compound, symmetry, case, functional, remark, reduction of the lattice thermal conductivity at 300 K [%], added thermal resistivity at 300 K [m K/kW]
diamond cubic Si, Fd-3m, "interstitial Pd, neutral, 1e20 defects/cm³", HSE06 (partly with r²SCAN force constants) + T-matrix and Boltzmann transport, "the same calculation in r2SCAN missed its lab check; rough, as an atom is too loosely held to be harmonic", 63, 9.7
4H-SiC, P63mc, "Cd on Si's site, 4H polytype, hexagonal (h) Si site, charge +1, 3 unpaired electrons, no free-carrier scattering, 1e20 defects/cm³, averaged over directions", HSE06 (partly with r²SCAN force constants) + T-matrix and Boltzmann transport, "the same calculation in r2SCAN missed its lab check on dopants that give free carriers; the defect's scattering is probably a little low; leaves out scattering by the defect's spin or reorientation; from a small supercell, whose images affect the defect strongly", 66, 4.1
wurtzite gallium nitride, -, "silicon replacing nitrogen, neutral, 1 unpaired electron, 1e20 defects/cm³, averaged over directions", r²SCAN + T-matrix and Boltzmann transport, this method missed its lab check; leaves out scattering by the defect's spin or reorientation; the change in the bonds probably reaches beyond the atoms calculated, 68, 8.7
zinc-blende ZnSe, "F-43m, #216", "nitrogen replacing selenium, charge -1, no free-carrier scattering, 1e20 defects/cm³", PBEsol (partly with r²SCAN force constants) + T-matrix and Boltzmann transport, the same calculation in r2SCAN missed its lab check on dopants that give free carriers; the defect's scattering is probably a little low, 18, 12
B1 magnesium oxide, -, "rhenium replacing magnesium, charge +2, 3 unpaired electrons, no free-carrier scattering, 1e20 defects/cm³", HSE06 (partly with r²SCAN force constants) + T-matrix and Boltzmann transport, the same calculation in r2SCAN missed its lab check on dopants that give free carriers; the defect's scattering is probably a little low; leaves out scattering by the defect's spin or reorientation, 34, 9.4